With r2SCAN+rVV10, we obtain for the reaction Hf-N-H* + AlMe3 → Hf-N-AlMe2* + CH4 (next cycle's ligand exchange; following N-H* + HfCl4 → N-HfCl3* + HCl and then N-HfCl3* + NH3 → N-HfCl2(NH2)* + HCl and then N-HfCl2(NH2)* + NH3 → N-HfCl(NH2)2* + HCl and then N-HfCl(NH2)2* + NH3 → N-Hf(NH2)3* + HCl; the grafted Hf is bonded to one N and two NH2 of the surface) on β-Si3N4(0001) terminated with 6.0 NH2 and 6.0 NH groups per nm² (1.50 nm² cell) a net charge of the reacting N atom from Bader analysis of the transition state of -1.59 e, a net charge of the reacting H atom from Bader analysis of the transition state of 0.39 e, a net charge of the reacting Al atom from Bader analysis of the transition state of 2.44 e and a net charge of the reacting C atom from Bader analysis of the transition state of -0.45 e.
With r2SCAN+rVV10, we obtain for the reaction Mo(NtBu)2(NMe2)2 → Mo(NtBu)2(NMe2)* + NMe2* (Mo(NtBu)2(NMe2)2 = bis(tert-butylimido)bis(dimethylamido)molybdenum) at a full inhibitor layer of ethanol (bound by EtOH → C2H5O* + ½ H2; 5.9 per nm²) on clean molybdenum (110) surface (1.54 nm² cell) (remark: an unconfirmed saddle; its electronic state is in doubt; the inhibitors move aside, over an unknown barrier) a q_B(reacting N, TS) from Bader charge analysis of -1.16 e.
With r2SCAN+rVV10, we obtain for the reaction [C4H12NSi]* + Mo(MeCp)(CO)2(NO) → [C4H12NSi]Mo(MeCp)(CO)(NO)* + CO (Mo(MeCp)(CO)2(NO) = dicarbonyl(methylcyclopentadienyl)(nitrosyl)molybdenum) at a full inhibitor layer of bis(dimethylamino)dimethylsilane (bound by SiMe2(NMe2)2 + H* → SiC4H12N* + C2H7N; 1.8 per nm²) on amorphous Al2O3 with 7.2×10¹⁴ OH/cm² (1.11 nm² cell) (remark: an unconfirmed saddle; one patch of a glass that a learned potential made; the slab has a lower form) a q_B(reacting N, TS) from Bader charge analysis of -1.43 e, a q_B(reacting Mo, TS) from Bader charge analysis of 1.54 e and a q_B(reacting C, TS) from Bader charge analysis of 0.97 e.
Calculations on the reaction Mg(C5H5)2(g) + H* → MgC5H5* + C5H6(g) (exchange with a surface group; the molecule's C atom bonds to the surface group's H atom, and the rest of the molecule stays on the surface) at a surface N adatom on AlN(0001)-(2×2):H with N adatoms (1.00 nm² cell) with r2SCAN+rVV10 (remark: the saddle covers only a later part of the step) yield a net charge of the reacting N atom from Bader analysis of the transition state of -2.26 e, a net charge of the reacting H atom from Bader analysis of the transition state of 0.29 e and a net charge of the reacting Mg atom from Bader analysis of the transition state of 1.71 e.
Calculations on the reaction [C2H2N3]* + Ru(tmm)(CO)3 → [C2H2N3]Ru(tmm)(CO)2* + CO (Ru(tmm)(CO)3 = tricarbonyl(trimethylenemethane)ruthenium) at a full inhibitor layer of 1,2,4-triazole (bound by triazole + OH* → C2H2N3* + H2O; 3.4 per nm²) on amorphous SiO2 with 4.1×10¹⁴ OH/cm² (1.45 nm² cell) with r2SCAN+rVV10 (remark: an unconfirmed saddle; one patch of a glass that a learned potential made; the slab has a lower form) yield a q_B(reacting N, TS) from Bader charge analysis of -1.20 e, a q_B(reacting Ru, TS) from Bader charge analysis of 0.89 e and a q_B(reacting C, TS) from Bader charge analysis of 1.10 e.
Calculations on the reaction C6H6N* + H2 → aniline + H* at a full inhibitor layer of aniline (bound by aniline → C6H6N* + ½ H2; 5.4 per nm²) on clean copper (111) surface (1.48 nm² cell) with r2SCAN+rVV10 yield a q_B(reacting N, TS) from Bader charge analysis of -1.19 e.